DFT results

V₂Ba₃Se₈(011̄5) surface (R3̄m) (terminated by 3 Se, with Se beneath) was studied in r2SCAN+rVV10, where its outward displacement of the outermost Se atoms relative to the slab centre equals 0.03 Å.
wurtzite-derived Mg₂SbN₃(110) surface (MgSbN₂-terminated, with MgN beneath) was studied in DFT (r2SCAN), where its outward displacement of the outermost Sb atoms relative to the slab centre equals -0.18 Å, its outward displacement of the outermost Mg atoms relative to the slab centre equals -0.11 Å and its outward displacement of the outermost N atoms relative to the slab centre equals -0.03 Å.
Bi₂HoO₄Br(102) surface (P4/mmm) (O-terminated, with O and Bi beneath) was studied in DFT (r2SCAN), where its outward displacement of the outermost O atoms relative to the slab centre equals -0.27 Å.
Sc₃C(0001) surface (R3̄m) (terminated by half a layer of C, with Sc beneath) was studied in DFT (r2SCAN), where its outward displacement of the outermost C atoms relative to the slab centre equals -2.80 Å.